DFT results

| Compound | Symmetry | System | lab value | Method | Remark | Result |
|---|---|---|---|---|---|---|
| polar orthorhombic hafnium oxide | Pca21 | - | HfO2 (phase not stated): refractive index = 1.95 (infrared) | HSE06+BSE | - | lowest direct exciton binding energy 0.583 eV; energy of the first bright exciton 5.675 eV; n_BSE(589 nm) 2.254 |
| NaBiHf2O6 | Imm2 | +2% uniaxial strain parallel to [001] | - | MACE-MPA-0 (machine-learned potential) | - | minimum optical phonon frequency ω_min at the Γ point (imaginary modes negative) -33.80 cm⁻¹ |
| Ba2AgSi | R3m | - | - | optB86b-vdW | - | D(E) averaged from about 0.2 eV below to about 0.2 eV above E_F 0.759 states/eV per atom; average Fermi velocity 2.684 10⁵ m/s |
| Sc6AlFeO2 | Fm-3m | - | - | rev-vdW-DF2 | - | D(E) averaged from about 0.4 eV below to about 0.4 eV above E_F 0.908 states/eV per atom; spin polarization around the Fermi energy -23.15 %; maximum local spin moment 2.514 μB |
| CdZn3S3Te | Cm | - | - | r2SCAN+rVV10 | doubtful: it includes the strain energy of another functional's geometry | heat of formation -0.75 eV atom⁻¹ |
| YbNi2Si2 | I4/mmm | -1.5% biaxial strain in the (100) plane | - | DFT-r2SCAN | - | volume per atom 14.4 A^3/atom |
| TaVIr2O8 | Immm | ε_biax = -1% in the (001) plane | - | optB88-vdW | - | D(E) averaged from about 0.4 eV below to about 0.4 eV above E_F 0.384 states/eV per atom; spin polarization around the Fermi energy 28.34 %; maximum local spin moment 1.019 μB |
| TiMoRuPt | Ama2 | - | - | r2SCAN+SOC | - | heat of formation -0.36 eV atom⁻¹ |
| Ti3Ir2Si3 | P-62m | - | - | PET-OMAD-S (machine-learned potential) | without LO-TO splitting | top zone-centre optical mode 439 cm⁻¹ |
| BaSr3Co2Pd2N2 | Fmmm | ε_biax = +0.5% in the (010) plane | - | DFT-PBEsol | without LO-TO splitting | top zone-centre optical mode 842 cm⁻¹ |
| Fe2CoPd2Ni | P4mm | - | - | PBEsol+SOC | - | net magnetic moment μ 1.49 μB/atom |
| Li2PbGeSeS3 | Cm | - | - | DFT-PBEsol | - | Hill shear modulus 19.40 GPa; E_VRH 50.39 GPa; maximum phonon frequency at Γ (simulation cell) 383.0 cm⁻¹; enthalpy of mixing ΔH_mix from the I-42m end members Li2PbGeSe4 and Li2PbGeS4 2.442 meV per atom; VRH Poisson's ratio 0.299; longitudinal wave velocity of the polycrystalline aggregate 3.819 km s⁻¹ |